| Crystal | Space group | System | Method | Remark | Result |
|---|---|---|---|---|---|
| TiV3 | P4/nmm | (001) surface, 12.5 Å film | r²SCAN | - | ⟨d$_{NN}$⟩ 2.589 Å; separation of the film's two opposite outermost atomic planes 10.40 Å; smallest interatomic separation 2.571 Å |
| TaSn$_3$S$_4$Se$_4$ | P2/m, #10 | Br dopant on a Se site (next to 3 Sn), 1-in-8 replacement | SevenNet-l3i5 (machine-learned potential) | doubtful: it includes the strain energy of another functional's geometry | substitution energy -0.54 eV |
| AgC$_4$N$_3$ | Cm, #8 | Co dopant on an Ag site, 1-in-4 replacement | LDA | - | net spin magnetization integrated over the cell 2 Bohr magnetons; maximum site-projected spin moment 1.855 Bohr magnetons |
| NbPtGe(0 1 0) | Pnma, #62 | 3.9 Å slab | r2SCAN+SOC | - | DOS near E$_F$ (about ±0.2 eV) 0.574 states/eV per atom |